Calculated properties

r2SCAN+rVV10 on r2SCAN geometries predicts that an additional ruthenium atom in the amorphous TiO<sub>2</sub> matrix (q = +2, midgap Fermi level, mean over the most stable site in each supercell) (remark: not checked against measurements; a learned potential made the glass) has a solution energy relative to bulk Ru of -0.24 eV and an incorporation energy relative to an isolated Ru atom of -6.91 eV.
PBEsol on rescaled r2SCAN geometries predicts that O bound to the Al vacancy in Ru<sub>2</sub>Al<sub>3</sub> (space group No. 139) (the lowest of the inequivalent Al sites, O next to 4 Al and 1 Ru, one Ru atom moved from its own site to a site of Al, including the vacancy's formation, O taken from O2 gas, removed Al referred to the pure element) (remark: not checked against measurements) has a solution energy without ZPE correction of 0.70 eV and a solution energy including r2SCAN zero-point energy of 0.72 eV.
PBE0-D3(BJ) on r2SCAN+rVV10 geometries gives one H2 molecule in SiO<sub>2</sub> in a low-density amorphous state (lowest-energy interstitial site of one cell, centre 3.05 Å from the nearest pristine host atom, shortest contact with the host H···O 2.75 Å) (remark: not checked against measurements; the glass is a bond-switching model) an energy of solution from the gas phase (negative if energetically favourable) of -0.15 eV.
PBE0-D3(BJ) on r2SCAN+rVV10 geometries gives one HF molecule in F-doped silicon oxide (SiOF) with 7 at.% F (amorphous Si<sub>36</sub>F<sub>8</sub>O<sub>68</sub> model) (lowest-energy interstitial site of one cell, centre 2.54 Å from the nearest pristine host atom, shortest contact with the host H···F 1.69 Å) (remark: not checked against measurements; the glass is a bond-switching model) an energy of solution from the gas phase (negative if energetically favourable) of -0.36 eV.
optB86b-vdW on r2SCAN geometries predicts that Ag incorporated on the Ta sublattice in TaSi<sub>2</sub> (space group No. 180) (remark: not checked against measurements) has a heat of solution of silver (references: bulk Ag and bulk Ta) of 3.70 eV.
r2SCAN+rVV10 on r2SCAN geometries predicts that an additional Ca atom dissolved in a-SiC:H (42% H) (in the 0 charge state, mean over the most stable site of each cell) (remark: not checked against measurements; the glass is a bond-switching model; the glass settled further in some cells) has a solution energy relative to bulk Ca of -0.26 eV and an incorporation energy relative to an isolated Ca atom of -2.49 eV.
PBEsol on r2SCAN geometries gives Mo on Hf's site in HfN (space group Fm-3m) (remark: not checked against measurements) a heat of solution of molybdenum (references: bulk Mo and bulk Hf) of 2.85 eV.
r2SCAN meta-GGA gives Cu incorporated on the Ru sublattice in RuTi (space group No. 221) (remark: not checked against measurements) a heat of solution of copper (references: bulk Cu and bulk Ru) of 1.81 eV.
PBE0-D3(BJ) on r2SCAN+rVV10 geometries gives one H2 molecule in Si<sub>30</sub>C<sub>10</sub>O<sub>55</sub>H<sub>30</sub> model of organosilicate glass (SiCOH) with a methyl-to-silicon ratio of 1:3 (lowest-energy site in one cell, centered 2.77 Å from the nearest atom of the pristine glass, shortest H–H contact 2.82 Å) (remark: not checked against measurements; the glass is a bond-switching model) an energy of solution from the gas phase (negative if energetically favourable) of -0.14 eV.
PBEsol on r2SCAN geometries gives a Mo interstitial in WC (space group No. 187) (remark: not checked against measurements) a solution energy of Mo relative to bulk Mo of 11.00 eV.
HSE06 on r2SCAN geometries gives an interstitial Sn solute atom in hydrogenated amorphous silicon carbonitride SiCN:H (39% H) (q = +2, midgap Fermi level, mean over the most stable site in each supercell) (remark: not checked against measurements; the glass is a bond-switching model; the glass settled further in some cells) an incorporation energy relative to an isolated Sn atom of 0.22 eV.
r2SCAN on r2SCAN+rVV10 geometries predicts that one HCl molecule in hydrogenated amorphous silicon, with 10% H (modelled as H12Si108) (at one cell's lowest site, centred 2.2 Å from the nearest atom of the undisturbed glass, closest contact H to H 2.34 Å) (remark: not checked against measurements; a learned potential made the glass; for the intact gas, which may also react with the glass) has an energy of solution from the gas phase (negative if energetically favourable) of 0.32 eV.
PBE0-D3(BJ) on r2SCAN+rVV10 geometries predicts that one H2O molecule in porous organosilicate glass (SiCOH) with two methyl groups to three Si (modelled as Si27C18O45H54) (at one cell's lowest site, centred 2.43 Å from the nearest atom of the undisturbed glass, closest contact H to O 1.93 Å) (remark: not checked against measurements; the glass is a bond-switching model) has an energy of solution from the gas phase (negative if energetically favourable) of -0.48 eV.
PBEsol on r2SCAN geometries predicts that the Cu interstitial defect in hydrogenated a-C with 36 at.% H (in the 0 charge state, mean over the most stable site of each cell) (remark: not checked against measurements; the glass is a bond-switching model; the glass settled further in some cells) has a solution energy relative to bulk Cu of 1.65 eV and an incorporation energy relative to an isolated Cu atom of -2.43 eV.
r2SCAN meta-GGA predicts that an additional rhodium atom in the amorphous SiO<sub>2</sub> matrix (in the 0 charge state, mean over the most stable site of each cell) (remark: not checked against measurements; a learned potential made the glass) has a solution energy relative to bulk Rh of 3.77 eV and an incorporation energy relative to an isolated Rh atom of -1.63 eV.
DD-PBE0 on r2SCAN geometries gives an interstitial Y solute atom in hydrogenated amorphous silicon carbonitride SiCN:H (39% H) (q = +3, midgap Fermi level, mean over the most stable site in each supercell) (remark: not checked against measurements; the glass is a bond-switching model; the glass settled further in some cells) an incorporation energy relative to an isolated Y atom of -1.79 eV.
optB86b-vdW on r2SCAN geometries predicts that Mo incorporated on the W sublattice in WN (space group No. 221) (rich limits from the elemental reference phases or the onset of spontaneous vacancy formation, neglecting secondary compound phases) (remark: not checked against measurements) has a heat of solution of bulk molybdenum at the W-rich limit of -0.03 eV and a heat of solution of bulk molybdenum at the N-rich limit of -1.11 eV.
PBEsol on rescaled r2SCAN geometries predicts that F bound to the Ti vacancy in TiSi<sub>2</sub> (space group No. 70) (F neighboring 1 Si and 1 Ti, vacancy creation included, reference states: F<sub>2</sub>(g) for added F, elemental titanium for removed Ti) (remark: not checked against measurements) has a solution energy without ZPE correction of 2.35 eV and a solution energy including r2SCAN zero-point energy of 2.37 eV.
r2SCAN+rVV10 on rescaled r2SCAN geometries predicts that O bound to the Ti vacancy in Ti<sub>2</sub>AlC (space group No. 194) (O coordinated by 3 Ti, one Al displaced from its lattice site onto the Ti sublattice, vacancy formation energy included, O from H<sub>2</sub>O releasing H<sub>2</sub>, elemental Ti reference) (remark: not checked against measurements) has a solution energy without ZPE correction of 2.30 eV and a solution energy including r2SCAN zero-point energy of 2.07 eV.
RPBE on r2SCAN geometries gives Mn on Si's site in NiSi (space group Pnma) (remark: not checked against measurements) a heat of solution of manganese (references: bulk Mn and bulk Si) of 1.06 eV.
optB86b-vdW on r2SCAN geometries predicts that Ni incorporated on the Ti sublattice in TiN (space group No. 225) (rich limits from the elemental reference phases or the onset of spontaneous vacancy formation, neglecting secondary compound phases) (remark: not checked against measurements; may not be converged with the cell's size) has a heat of solution of bulk nickel at the Ti-rich limit of 3.83 eV and a heat of solution of bulk nickel at the N-rich limit of 1.32 eV.
rev-vdW-DF2 on r2SCAN+rVV10 geometries predicts that one HCl molecule in amorphous Si<sub>46</sub>N<sub>32</sub>C<sub>26</sub>H<sub>28</sub> (SiCN:H, [H] = 21 at.%) (lowest-energy interstitial site of one cell, centre 2.45 Å from the nearest pristine host atom, shortest contact with the host H···N 1.73 Å) (remark: not checked against measurements; the glass is a bond-switching model; bonds of the glass change; for the intact gas, which may also react with the glass; counted from a lower form of the glass) has an energy of solution from the gas phase (negative if energetically favourable) of -0.57 eV.
r2SCAN meta-GGA gives a single Sn atom inserted into an organosilicate glass network (SiCOH) with a 2:3 ratio of methyl groups to Si atoms (q = +2, midgap Fermi level, mean over the most stable site in each supercell) (remark: not checked against measurements; the glass is a bond-switching model) a solution energy relative to bulk Sn of 3.75 eV and an incorporation energy relative to an isolated Sn atom of 0.63 eV.
rev-vdW-DF2 on r2SCAN+rVV10 geometries gives one triplet O2 molecule in amorphous SiOCN with 11% H (modelled as Si40O40N18C10H14) (at one cell's lowest site, centred 2.92 Å from the nearest atom of the undisturbed glass, closest contact O to H 2.56 Å) (remark: not checked against measurements; the glass is a bond-switching model; the search can miss sites where the gas takes an electron or reacts) an energy of solution from the gas phase (negative if energetically favourable) of -0.30 eV.
r2SCAN meta-GGA gives an additional aluminum atom in the amorphous HfO<sub>2</sub> matrix (q = +1, midgap Fermi level, mean over the most stable site in each supercell) (remark: not checked against measurements; a learned potential made the glass; charge or spin leaves the guest in some cells; the glass settled further in some cells) a solution energy relative to bulk Al of -0.97 eV and an incorporation energy relative to an isolated Al atom of -4.56 eV.
r2SCAN on r2SCAN+rVV10 geometries predicts that one Kr atom in amorphous SiO2 with one OH group to six Si (modelled as Si36O75H6) (at one cell's lowest site, centred 3.16 Å from the nearest atom of the undisturbed glass, closest contact Kr to O 3.23 Å) (remark: not checked against measurements; the glass is a bond-switching model) has an energy of solution from the gas phase (negative if energetically favourable) of 0.04 eV.
r2SCAN+rVV10 on rescaled r2SCAN geometries gives C bound to the Si vacancy in Ni<sub>3</sub>Si (space group No. 221) (C uptake from CH<sub>4</sub> with H<sub>2</sub> evolution, at a site bordered by 4 Ni, counting the cost of creating the vacancy by moving one Si to its elemental phase) (remark: not checked against measurements) a solution energy without ZPE correction of 5.73 eV and a solution energy including r2SCAN zero-point energy of 5.16 eV.
r2SCAN meta-GGA gives Fe incorporated on the Al sublattice in RuAl (space group No. 221) (remark: not checked against measurements) a heat of solution of iron (references: bulk Fe and bulk Al) of 1.28 eV.
HSE06 on r2SCAN geometries gives an interstitial Cu solute atom in amorphous Si:H with c_H = 10 at.% (in the 0 charge state, mean over the most stable site of each cell) (remark: not checked against measurements; a learned potential made the glass; charge or spin leaves the guest in some cells; the glass settled further in some cells) an incorporation energy relative to an isolated Cu atom of -2.87 eV.
RPBE on r2SCAN geometries predicts that W incorporated on the Ta sublattice in TaN (space group No. 187) (rich limits from the elemental reference phases or the onset of spontaneous vacancy formation, neglecting secondary compound phases) (remark: not checked against measurements) has a heat of solution of bulk tungsten at the Ta-rich limit of 1.62 eV and a heat of solution of bulk tungsten at the N-rich limit of -0.27 eV.
RPBE on r2SCAN geometries gives Ni on Si's site in CoSi2 (space group Fm-3m) (remark: not checked against measurements) a heat of solution of nickel (references: bulk Ni and bulk Si) of 0.98 eV.
RPBE on r2SCAN geometries predicts that Ni incorporated on the N sublattice in Nb<sub>2</sub>N (space group No. 162) (lowest-energy inequivalent site, rich limits bounded by the elemental phases or spontaneous vacancy formation, competing compounds not considered) (remark: not checked against measurements) has a heat of solution of bulk nickel at the Nb-rich limit of 2.25 eV and a heat of solution of bulk nickel at the N-rich limit of 4.69 eV.